Within r2SCAN+rVV10 shifted to the HSE06 gap, CsRbCu2Se2 in P2_1/m is found to have a refractive index at long wavelengths of 2.06, an electronic permittivity of 4.25, a refractive index at 589 nm of 2.24, a birefringence at long wavelengths of 0.400, a birefringence at 589 nm of 0.670 and an onset of direct absorption at 1 per μm of 2.63 eV.
Within r²SCAN, AgPuF5 in C2/c is found to have an effective density of valence states at 300 K of 3.6e+20 per cm³, a distance to the next valence band of its spin of 0.00 eV and a distance to the valence top of the other spin of 0.17 eV.